DFT results

Q: What does WC give for Al$_{4}$Ca$_{2}$Ga$_{3}$Ni in P$\bar{4}$m2, tetragonal?
A: The DOS within ~0.2 eV of E$_{F}$ is 0.374 states/eV per atom.

Q: What does HSE06+D3(BJ) give for Cl$_{2}$O$_{6}$P$_{2}$Zr in P$\bar{3}$m1, trigonal?
A: The average volume per atom is 16 A^3/atom.

Q: What does DFT (PBEsol) give for ZrP in P63/mmc (on the lattice of NpP) (remark: without LO-TO splitting)?
A: The maximum zone-center phonon frequency (no LO-TO splitting) is 293 cm-1.

Task: estimate the WC result for Fe$_{3}$Ir in P6$_{3}$/mmc, hexagonal (+1.5% equibiaxial strain in (0001)).
Answer: DOS within ~0.2 eV of E$_{F}$ 1.252 states/eV per atom

Q: What does DFT (r2SCAN) give for AlCo$_{3}$Mn$_{5}$Nb$_{3}$ in P3m1, trigonal?
A: The DOS within ~0.4 eV of E$_{F}$ is 1.137 states/eV per atom, the Voigt–Reuss–Hill shear modulus is 92.43 GPa, the Hill Young's modulus E$_{H}$ is 247.1 GPa, the single-crystal elastic constant C11 is 391.0 GPa, the single-crystal elastic constant C12 is 185.5 GPa and the single-crystal elastic constant C13 is 182.6 GPa.

Q: What does DFT (PBEsol) give for Ba$_{2}$CoO$_{6}$P in Fm$\bar{3}$m, cubic?
A: The formation enthalpy is -2.1 eV atom⁻¹.

Task: estimate the SevenNet-l3i5 (machine-learned potential) result for NaLiAgF6 in P-31c.
Answer: Voigt–Reuss–Hill shear modulus 11.03 GPa, Hill Young's modulus E$_{H}$ 29.29 GPa, single-crystal elastic constant C11 52.88 GPa, single-crystal elastic constant C12 31.44 GPa, single-crystal elastic constant C13 20.71 GPa and single-crystal elastic constant C33 27.34 GPa

Q: What does DFT-LDA give for MnS2 in Fmm2 (remark: doubtful: it includes the strain energy of another functional's geometry)?
A: The formation enthalpy is -0.5 eV atom⁻¹.
Experiment gives MnS2 (Pa-3) a formation enthalpy of -53.5 kcal/mol (298 K).

Task: estimate the DFT (r2SCAN) result for Ga7P3As3Sb in Imm2 (on the lattice of In7P3As3Sb).
Answer: average distance from each atom to its closest neighbor 2.616 Å and avg. NN distance at the Ga site (4 neighbors) 2.636 Å

Task: estimate the EAM (force field) result for PdPt$_{4}$ in C2/m, monoclinic (+1% [010] uniaxial strain, lateral dimensions fixed).
Answer: total energy per atom referenced to zero strain 1.748 meV/atom and stress along the uniaxial loading direction (positive for tension) 3.614 GPa

Task: estimate the hybrid DFT (HSE06) result for CoIrMoRh in Pmmm, orthorhombic.
Answer: polycrystalline shear wave velocity 3.445 km/s and θ$_{D}$ from the mean sound velocity 484.5 K

Task: estimate the PET-OMat-S (machine-learned potential) result for Ga$_{5}$Ni$_{2}$Pt$_{2}$Ru in P4mm, tetragonal.
Answer: single-crystal elastic constant C44 50.30 GPa, Poisson's ratio (Voigt–Reuss–Hill average) 0.386, v$_{L}$ (polycrystal) 4.307 km/s, polycrystalline shear wave velocity 1.855 km/s and θ$_{D}$ from the mean sound velocity 259.5 K

Task: estimate the PBEsol+SOC result for Mn$_{2}$Ni$_{2}$PdPt in P4/mmm, tetragonal (at a pressure of 6 GPa).
Answer: DOS within ~0.2 eV of E$_{F}$ 1.086 states/eV per atom, largest local spin magnetic moment μ$_{spin}$ 3.474 Bohr magnetons and magnitude of the largest atomic orbital magnetic moment 0.037 Bohr magnetons

Task: estimate the DFT-LDA result for InAlO3 in Pm-3m (remark: doubtful).
Answer: DOS within ~0.2 eV of E$_{F}$ 0.311 states/eV per atom

Task: estimate the DFT (PBEsol) result for CrRu$_{9}$V$_{2}$ in P4/mmm, tetragonal.
Answer: lowest optical phonon frequency at Γ (imaginary shown as negative) 96.24 cm-1

Q: What does DFT (PBEsol) give for C$_{9}$SeSr$_{9}$Te$_{2}$ in P$\bar{6}$2m, hexagonal (fixed Ca$_{9}$Te$_{2}$SeC$_{9}$ cell)?
A: The hole effective mass (harmonic mean over directions) is 0.422 m_0.

Q: What does hybrid DFT (HSE06) give for As$_{7}$Ga$_{6}$Y in R3m, rhombohedral?
A: The calculated minimum direct band gap is 1.181 eV.

Task: estimate the DFT (r2SCAN) result for AgCu$_{3}$Nb$_{4}$O$_{12}$ in P1, triclinic (remark: doubtful).
Answer: hole effective mass (harmonic mean over directions) 2.610 m_0

Task: estimate the DFT-LDA result for TiCr5Ga2 in P-4m2.
Answer: DOS within ~0.2 eV of E$_{F}$ 0.799 states/eV per atom

Task: estimate the rVV10 result for an isolated sheet of C$_{3}$NH$_{5}$Cl.
Answer: calculated VBM–CBM gap 4.2 eV

Task: estimate the DFT (PBEsol) result for GaMnSi in Pnma, orthorhombic (remark: doubtful: the gap is so narrow that the bands may be inverted).
Answer: electron effective mass m* 0.92 m_0

Q: What does hybrid DFT (HSE06) give for K4AuI2Cl in P-1?
A: The calculated VBM–CBM gap is 3.6 eV.

Q: What does MACE-MPA-0 (machine-learned potential) give for CrH$_{6}$LiTl$_{2}$ in P$\bar{3}$m1, trigonal?
A: The average volume per atom is 14 A^3/atom.

Q: What does PET-OMAD-S (machine-learned potential) give for Ag$_{3}$Al$_{2}$Ta in P6$_{3}$/mmc, hexagonal?
A: The formation enthalpy is 0.0 eV atom⁻¹.